Q: What does r2SCAN+rVV10 give for AlNaPH in P3m1?
A: The volume is 17 A^3/atom.

Task: estimate the hybrid DFT (HSE06) result for CrCuF6 in R-3.
Answer: theoretical smallest valence-to-conduction band separation at the same k-point 1.46 eV

Q: What does DFT (r2SCAN) give for Sc5SiSe5 in C2/m?
A: The K_0 is 73 GPa.

Q: What does DFT (r2SCAN) give for the (101) surface of Sc2GeSe in I41/amd?
A: The surface formation energy is 0.9 J m-2.

Task: estimate the G0W0 from r2SCAN (with r2SCAN's spin-orbit coupling added) result for La3NS3 in Pnma.
Answer: theoretical lowest direct G₀W₀ quasiparticle gap including SOC 2.40 eV and theoretical energy difference between the lowest direct and fundamental quasiparticle gaps (G₀W₀ including spin–orbit coupling) 0.06 eV

Task: estimate the r2SCAN+D4 result for SiTeS in P21/c.
Answer: G-modulus 6 GPa and elastic modulus 16 GPa

Task: estimate the DFT (r2SCAN) result for Ca3SiN3 in R-3.
Answer: formation energy -1.3 eV/atom

Q: What does r2SCAN+U give for FeLi4SbO6 in C2?
A: The maximum longitudinal piezoelectric strain coefficient is 1.2 pC/N, the maximum longitudinal piezoelectric stress coefficient is 0.13 C m⁻², the highest e31,f of a substrate-clamped film is 0.15 C m⁻², the d_h is 0.2 pC/N, the minimum principal strain per unit electric field along the polar axis is -0.6 pC/N and the largest shear component of the piezoelectric tensor d_ij is 4.1 pC/N.

Q: What does r2SCAN with the gap of G0W0 from r2SCAN, with independent particles give for MoBi2O6 in Pca21 (gap: G0W0)?
A: The largest principal refractive index in the long-wavelength limit is 2.37 and the WDD single-effective-oscillator energy E_o is 7.3 eV.

Task: estimate the r2SCAN+rVV10 result for BeLi2SiS4 in I-4.
Answer: volume 18 A^3/atom

Q: What does a photodiode's simulation (drift-diffusion, with HSE06's gap and AMSET on r2SCAN's bands) give for monoclinic GaTe?
A: The photodetector bandwidth is 27.87 GHz, the bandwidth-efficiency product is 26.92 GHz and the J_sat is 4680.7 A/cm².

Q: What does DFT (r2SCAN) give for In3PtSr2 in Cm?
A: The total magnetic moment per atom is 0.0 μB/atom.